* orthorhombic Br1 I2 Li2 Rb1 (space group Pmn2<sub>1</sub>, No. 31): DD-r2SCANH with spin-orbit coupling difference between the lowest direct and fundamental band gaps (E<sub>dir</sub> − E<sub>g</sub>) in DD-r2SCANH 0.00 eV